Calculated properties

La₄MgCo(100) surface [F4̄3m, #216], terminated by 2 Mg over La by r²SCAN => electron work function 3.17 eV
MnFeGa(001) surface [I4mm, #107], terminated by Ga over Fe by r²SCAN => electron work function 4.09 eV